First-principles data

Formula; Functional; Calculated minimum vertical gap between the valence and conduction bands [eV]; ρ [g/cm3]; lab value
defect chalcopyrite mercury gallium selenide; HSEsol; 1.85; 6.18; smallest direct gap 1.95 eV (thiogallate, 300 K, optical), density 6.18 g/cm³ (defect chalcopyrite)